DFT results

rev-vdW-DF2 predicts that a single carbon atom substituted into the tungsten lattice 4.6 Å beneath the (100) face (structural relaxation displaces carbon from the site) has a Δz of C from the topmost clean-surface atoms (positive outward) of -3.15 angstrom, a deviation of the carbon atom from the regular lattice position of 1.49 angstrom, a C–W NN distance of 2.11 angstrom, a QTAIM charge of C of -1.38 e and a maximum host-atom displacement of 0.48 angstrom.
rev-vdW-DF2 predicts that C in place of one Si atom 4.2 Å below the Ru/Si-terminated CsCl-type RuSi(110) surface (C relaxes off the site) has a Δz of C from the topmost clean-surface atoms (positive outward) of -3.21 angstrom, a deviation of the carbon atom from the regular lattice position of 1.47 angstrom, a C–Si NN distance of 1.86 angstrom, a C–Ru NN distance of 2.07 angstrom, a QTAIM charge of C of -1.19 e and a maximum host-atom displacement of 0.38 angstrom.
rev-vdW-DF2 predicts that a single C-for-Al substitution in the terminating Al plane of Al3Ti(110) (structural relaxation displaces carbon from the site) has a Δz of C from the topmost clean-surface atoms (positive outward) of -0.87 angstrom, a deviation of the carbon atom from the regular lattice position of 1.34 angstrom, a C–Al NN distance of 2.00 angstrom, a C–Ti NN distance of 2.04 angstrom, a QTAIM charge of C of -2.52 e and a maximum host-atom displacement of 0.18 angstrom.
rev-vdW-DF2 predicts that a single C_Si defect 4.2 Å beneath the Si-terminated TaSi2(10-12) surface has a Δz of C from the topmost clean-surface atoms (positive outward) of -4.13 angstrom, a deviation of the carbon atom from the regular lattice position of 0.22 angstrom, a C–Ta NN distance of 2.25 angstrom, a C–Si NN distance of 2.57 angstrom, a QTAIM charge of C of -1.13 e and a maximum host-atom displacement of 0.33 angstrom.
rev-vdW-DF2 predicts that the activated complex for carbon diffusion into the (10-10) face of ruthenium (θ_C = 1.4 atoms/nm², between the lowest energy minima in the depth ranges 0–2.15 Å and 2.15–4.3 Å) has a Δz of C from the topmost clean-surface atoms (positive outward) of -2.85 angstrom, a C–Ru NN distance of 1.84 angstrom and a QTAIM charge of C of -0.61 e.
rev-vdW-DF2 gives C in place of one N atom in the top plane of the N-terminated ε-TaN(10-11) surface a Δz of C from the topmost clean-surface atoms (positive outward) of 0.10 angstrom, a deviation of the carbon atom from the regular lattice position of 0.10 angstrom, a C–Ta NN distance of 2.00 angstrom, a QTAIM charge of C of -1.46 e and a maximum host-atom displacement of 0.05 angstrom.
rev-vdW-DF2 gives C in place of one Pd atom 2.3 Å below the Pd(111) surface (C relaxes off the site) a Δz of C from the topmost clean-surface atoms (positive outward) of -0.95 angstrom, a deviation of the carbon atom from the regular lattice position of 2.18 angstrom, a C–Pd NN distance of 1.94 angstrom, a QTAIM charge of C of -0.22 e and a maximum host-atom displacement of 0.26 angstrom.
rev-vdW-DF2 gives the C in-diffusion saddle point for the mixed Ni–Si termination of NiSi(111) (axes b < a < c, 1.3 C atoms/nm², between its most stable site on the surface and that up to 2.15 Å deep) (remark: the saddle leads to a state with a displaced host atom) a Δz of C from the topmost clean-surface atoms (positive outward) of 0.01 angstrom, a C–Ni NN distance of 1.86 angstrom, a C–Si NN distance of 1.87 angstrom and a QTAIM charge of C of -1.21 e.
rev-vdW-DF2 predicts that C_Cu in CuAl2(001) (θ phase, Al-terminated, site depth 1.0 Å) (structural relaxation displaces carbon from the site) has a Δz of C from the topmost clean-surface atoms (positive outward) of 0.33 angstrom, a deviation of the carbon atom from the regular lattice position of 1.30 angstrom, a C–Al NN distance of 2.01 angstrom, a QTAIM charge of C of -2.66 e and a maximum host-atom displacement of 0.34 angstrom.
rev-vdW-DF2 gives the (112) slab of tetragonal WSi2 with one C atom substituted at the W site 3.1 Å below its Si-terminated surface (structural relaxation displaces carbon from the site) (remark: a host atom moved far off its site; metastable, as a structure with a displaced host atom lies lower) a Δz of C from the topmost clean-surface atoms (positive outward) of -2.98 angstrom, a deviation of the carbon atom from the regular lattice position of 1.25 angstrom, a C–Si NN distance of 1.84 angstrom, a QTAIM charge of C of -2.35 e and a maximum host-atom displacement of 1.24 angstrom.
rev-vdW-DF2 gives a single carbon atom substituted into the niobium lattice 4.6 Å beneath the (110) face (structural relaxation displaces carbon from the site) a Δz of C from the topmost clean-surface atoms (positive outward) of -4.60 angstrom, a deviation of the carbon atom from the regular lattice position of 1.43 angstrom, a C–Nb NN distance of 2.16 angstrom, a QTAIM charge of C of -1.51 e and a maximum host-atom displacement of 0.36 angstrom.
rev-vdW-DF2 predicts that atomic C on the Si-terminated IrSi(011) surface (axes b < a < c, 1.3 C atoms/nm², most stable site) has a Δz of C from the topmost clean-surface atoms (positive outward) of 0.75 angstrom, a C–Si NN distance of 1.85 angstrom, a C–Ir NN distance of 2.19 angstrom and a QTAIM charge of C of -1.51 e.
rev-vdW-DF2 predicts that a substitutional C atom in the top layer of Ta(110) (structural relaxation displaces carbon from the site) has a Δz of C from the topmost clean-surface atoms (positive outward) of -0.78 angstrom, a deviation of the carbon atom from the regular lattice position of 1.27 angstrom, a C–Ta NN distance of 2.12 angstrom, a QTAIM charge of C of -1.60 e and a maximum host-atom displacement of 0.26 angstrom.
rev-vdW-DF2 predicts that substitutional C at the Al site 2.5 Å below the Al/Sc-terminated Al3Sc(111) surface (structural relaxation displaces carbon from the site) has a Δz of C from the topmost clean-surface atoms (positive outward) of -1.15 angstrom, a deviation of the carbon atom from the regular lattice position of 2.29 angstrom, a C–Al NN distance of 2.00 angstrom, a C–Sc NN distance of 2.09 angstrom, a QTAIM charge of C of -2.61 e and a maximum host-atom displacement of 0.27 angstrom.
rev-vdW-DF2 predicts that C incorporated interstitially just under the mixed Al–Rh termination of RhAl(110) (1.3 C/nm², most stable site at a depth of 2.15–4.3 Å) has a Δz of C from the topmost clean-surface atoms (positive outward) of -3.18 angstrom, a C–Al NN distance of 1.89 angstrom, a C–Rh NN distance of 2.09 angstrom and a QTAIM charge of C of -1.53 e.
rev-vdW-DF2 gives the transition state for diffusion of C into the Si-terminated CoSi2(111) surface (2.0 C atoms/nm², between its most stable site on the surface and that up to 2.58 Å deep) a Δz of C from the topmost clean-surface atoms (positive outward) of 0.09 angstrom, a C–Si NN distance of 1.82 angstrom, a C–Co NN distance of 1.88 angstrom and a QTAIM charge of C of -1.77 e.